Simulation summary

We ran DFT (r2SCAN) on rhombohedral Zn3CdMgS5 (R3m, rhombohedral) (remark: without LO-TO splitting) and found that its maximum zone-center phonon frequency (no LO-TO splitting) is 395 cm⁻¹.

When In2Ge2ScGaS6 (C2) is calculated with hybrid DFT (HSE06), the calculated electronic band gap is 1.07 eV.

We ran r2SCAN-L on rhombohedral Hf3TeSe8 (R-3m, rhombohedral) (remark: doubtful: it includes the strain energy of another functional's geometry) and found that its E_f is -1.09 eV per atom.

We ran r2SCANh on zinc-blende CdTe (F-43m) (+2.25% shear strain between [001] and [110]) and found that its calculated smallest valence-to-conduction band gap at the same k-point is 1.580 eV. In experiments on unstrained CdTe (zincblende, F-43m), the band gap is 1.49 eV (298 K, direct).

When orthorhombic Cu2SiS2Se (Imm2, orthorhombic) (in the Cu2GeS2Se lattice) is calculated with MN12-SX, the calculated smallest valence-to-conduction band gap at the same k-point is 1.319 eV.

When trigonal HfSrAs2O8 (P-3m1, trigonal) is calculated with r2SCAN+D3(BJ), the E_f is -2.38 eV per atom.

When rhombohedral AlSc2Cs3Sb3H3 (R3, rhombohedral) is calculated with DFT (r2SCAN), the calculated smallest valence-to-conduction band gap at the same k-point is 1.873 eV.

When CeY3Ag2 (P4/mmm) is calculated with DFT (PBEsol), the a-axis length is 3.540 angstrom, the unit cell dimension c is 11.82 angstrom, the calculated density is 6.976 g cm⁻³, the mean distance to the closest neighbouring atom is 3.141 angstrom and the average distance from Ce to its 12 nearest neighbors is 3.438 angstrom.

When tetragonal Sn2Mg2Sr (I4/mmm, tetragonal) (uniaxial strain ε = -1.2% along [110]) is calculated with vdW-DF-cx, the DOS within ~0.2 eV of E_F is 0.393 states/eV per atom, the energy relative to the unstrained structure is 0.596 meV per atom and the σ (uniaxial, tension positive) is -0.600 GPa.

We ran DFT (LDA) on tetragonal SnGaKS4 (I-4, tetragonal) and found that its lowest ω_opt(Γ) (< 0 if imaginary) is 69.43 cm⁻¹.

We ran PET-OMat-S (machine-learned potential) on tetragonal RhIrCr2 (P4/mmm, tetragonal) and found that its average volume per atom is 13.0 Å³/atom.

We ran DFT (r2SCAN) on cubic ZrHf3C4 (Pm-3m, cubic) and found that its DOS within ~0.2 eV of E_F is 0.105 states/eV per atom.